formula & space group & theory & mean density of states in a window of roughly ±0.2 eV centred on E_F [states/eV per atom] & mean Fermi speed [10⁵ m/s] \\
\hline
monoclinic TiW & P2₁/m & DFT-PBEsol & 1.186 & 3.357 \\